According to r2SCAN+rVV10//rev-vdW-DF2, the surface reaction RuH(ads) → Ru(ads) + H(ads) on Ru(0001) (remark: this method puts whole depositions too far uphill) has a reaction energy E_rxn, non-interacting separate adsorbates of -0.24 eV.